crystal; space group; system; functional; remark; result
In3PdRh2Y3; No. 189; -; DFT-PBEsol; -; formation enthalpy -0.80 eV per atom
Ir8In; I4/mmm; -; DFT-PBEsol; -; "elastic modulus C33 528.8 GPa; elastic modulus C44 182.9 GPa; Poisson's ratio (Voigt–Reuss–Hill average) 0.288; vL (polycrystal) 5.067 km/s; transverse sound velocity vt of the polycrystalline aggregate 2.765 km/s; θD from the mean sound velocity 375.4 K"
NbW2Ge2Si4; I4mm; (110) surface, 9.2 Å film; HISS; -; workfunction 4.29 eV
NbZr3HfN5; No. 107; neutral carbon interstitial, supercell of 50 atoms; hybrid DFT (HSE06); doubtful: the cells may differ in a second way, such as a distortion that only some of them made, so their differences needn't come from the stated change; DOS within ~0.4 eV of EF 0.223 states/eV per atom
IrKS2 (11-20) surface; No. 164; 11.0 Å thick layer; HSE12+SOC; -; calculated Eg 1.71 eV
MgNb2Ir3; P4/mmm; -; hybrid DFT (HSE06); -; calculated Eg 0.00 eV
Cs2PoI6; Fm-3m; (111) surface, 20.3 Å film; DFT (r2SCAN); -; VBM depth below vacuum 6.05 eV
bcc iron; No. 229; substitutional vanadium, 1-in-32 replacement; DFT-PBEsol; doubtful; substitution energy E_sub -0.68 eV
Mo2NbS5Se; No. 8; sheet, 2-layer slab; rev-vdW-DF2; -; DOS within ~0.2 eV of EF 0.382 states/eV per atom
Ti2WHfO8 (100) surface; No. 65; 9.9 Å thick layer; hybrid DFT (HSE06); -; calculated Eg 0.00 eV
GaIn2As3 (100) surface; No. 36; 4.1 Å thick layer; DFT-PBEsol; -; calculated min. direct gap 2.020 eV
Hg2Cd5Te7; No. 8; selenium-on-tellurium substitution (site 3 of 7), 1-in-21 replacement; hybrid DFT (HSE06); -; substitution energy E_sub -0.19 eV
Cu3Si2; R-3m; (10-11) surface, 9.3 Å film; DFT-PBEsol; -; workfunction 4.63 eV
MnP-type tungsten phosphide; No. 62; boron-on-phosphorus substitution, 1-in-16 replacement; r2SCAN-L; -; DOS within ~0.4 eV of EF 0.439 states/eV per atom
Pd25Nb9Ge2; No. 5; two widely spaced dopants; DFT-PBEsol; -; "DOS within ~0.4 eV of EF 0.590 states/eV per atom; pair association energy (negative favors association) 0.892 eV"
SiSbS3; R-3; -; rev-vdW-DF2; -; formation enthalpy -0.50 eV per atom
Rh3MgB; No. 221; -; hybrid DFT (HSE06); -; formation enthalpy -0.55 eV per atom
Hg4SiSe6; Cc; Bi substituting for Si, 1 in 4; hybrid DFT (HSE06); -; calculated largest gap near EF 0.272 eV
GaYO3; No. 167; -; DFT (LDA); -; formation enthalpy -3.00 eV per atom
MnGeCl4; No. 12; sheet, layer count 1; rVV10; -; VBM depth below vacuum 6.55 eV
Ba2Pd6GeAs; R-3m; neutral B interstitial, 30-atom cell, from the pure elements; hybrid DFT (HSE06); doubtful: it includes the strain energy of another functional's geometry; formation energy 1.74 eV
Zn2Cd3S4Te; No. 44; neutral zinc-on-cadmium antisite (site 1 of 3), pure-element reservoirs, 30-atom supercell; TM; doubtful: it includes the strain energy of another functional's geometry; formation energy -0.10 eV
MnPd2Sn; Fm-3m; (110) surface, 8.9 Å film; DFT-PBEsol; -; surface formation energy 1.25 J/m2
Ga4Ru3FeIn4; No. 44; -; PET-OMat-S (machine-learned potential); -; "Voigt–Reuss–Hill shear modulus 32.37 GPa; aggregate Young's modulus Y (VRH) 85.90 GPa; highest phonon frequency at q = 0 for the cell used in the calculation 246.8 1/cm; Poisson's ratio (Voigt–Reuss–Hill average) 0.327; vL (polycrystal) 3.774 km/s; transverse sound velocity vt of the polycrystalline aggregate 1.914 km/s"
tantalum disilicide; No. 151; rhenium-on-silicon substitution, 1-in-18 replacement; OFR2; -; DOS within ~0.4 eV of EF 0.359 states/eV per atom
GaNaAs (001) surface; No. 12; 14.2 Å thick layer; HISS; -; calculated Eg 1.11 eV
Ti4Sr5BaO14; No. 65; -; rigid-ion Morse (force field); -; "Voigt–Reuss–Hill shear modulus 65.39 GPa; aggregate Young's modulus Y (VRH) 168.6 GPa; highest phonon frequency at q = 0 for the cell used in the calculation 820.4 1/cm; mixing energy relative to Sr3Ti2O7 and Ba3Ti2O7 in the I4/mmm structure 2.200 meV atom⁻¹; Poisson's ratio (Voigt–Reuss–Hill average) 0.289; vL (polycrystal) 6.545 km/s"
PbSi2C3; No. 156; neutral silicon vacancy (site 1 of 4), pure-element reservoirs, 36-atom supercell; PBEsol+D3(BJ); doubtful: it includes the strain energy of another functional's geometry; formation energy 2.71 eV
Ba3ScSn2O9; P-3m1; Ge substituting for Sn, 1 in 6; hybrid DFT (HSE06); -; DOS within ~0.4 eV of EF 0.494 states/eV per atom
Ni3InSnSe2; R-3m; P substituting for Se, 1 in 8; hybrid DFT (HSE06); -; substitution energy E_sub 0.17 eV
Zr4AgZn; P4/mmm; (101) surface, 9.4 Å film; SevenNet-0 (machine-learned potential); -; surface formation energy 1.63 J/m2
Ir4Ni; I4/m; (100) surface, 8.9 Å film; vdW-DF3-opt2; -; DOS within ~0.2 eV of EF 1.312 states/eV per atom